BLYP predicts that B2AsSb (R3m) (remark: doubtful: it includes the strain energy of another functional's geometry) has an enthalpy of formation of 0.26 eV per atom.
DFT (LDA) gives tetragonal Ge2 Si2 Ti1 W1 (P4mm) (remark: doubtful: it includes the strain energy of another functional's geometry) an enthalpy of formation of -0.32 eV per atom.
DFT-r2SCAN predicts that Hg4Se3Te (P3m1) (remark: doubtful) has an enthalpy of formation of -0.21 eV per atom.
DFT-PBE gives tetragonal Ca3 La1 Pb8 (P-4m2) an enthalpy of formation of -0.23 eV per atom.
DFT (LDA) predicts that cubic calcium hydride fluoride (CaHF) (F-43m) has an enthalpy of formation of -2.47 eV per atom.
DFT-PBEsol gives cubic Ba2 O6 P1 Sb1 (Fm-3m) an enthalpy of formation of -2.23 eV per atom.
DFT-r2SCAN predicts that rhombohedral Ba1 H6 Hf1 (R-3m) has an enthalpy of formation of -0.24 eV per atom.
DFT (LDA) gives tetragonal ordered Ba0.5Sr0.5WO4 (I-4) an enthalpy of formation of -3.05 eV per atom.
DFT-r2SCAN predicts that orthorhombic Al2 Hf1 O6 Sr1 (Imm2) (remark: doubtful: it includes the strain energy of another functional's geometry) has an enthalpy of formation of -3.40 eV per atom.
DFT-PBE predicts that orthorhombic ordered Zn0.5Cd0.5CuF4 (Cmme) has an enthalpy of formation of -1.83 eV per atom.
PET-OMat-S (machine-learned potential) gives L10 NiCu an enthalpy of formation of 0.04 eV per atom.
PET-OMat-S (machine-learned potential) predicts that orthorhombic Mo1 Si4 V1 (Cmmm) has an enthalpy of formation of -0.45 eV per atom.
PBE+D3(BJ) predicts that monoclinic Ga3 S1 Se2 (Cm) has an enthalpy of formation of -0.61 eV per atom.
rVV10 gives trigonal ordered WS1.5Se0.5 (P3m1) an enthalpy of formation of -0.77 eV per atom.
DFT-PBEsol predicts that tetragonal H6 Li2 Pb1 Sr1 (P4/mmm) has an enthalpy of formation of -0.22 eV per atom.
DFT-PBE predicts that orthorhombic ordered In0.5Ga0.5S (I222) has an enthalpy of formation of -0.46 eV per atom.